At the r2SCAN meta-GGA level, HfScRu (space group #51) ((2+2) SL) shows an average bond length from Sc to its 8 closest atoms of 3.002 Å.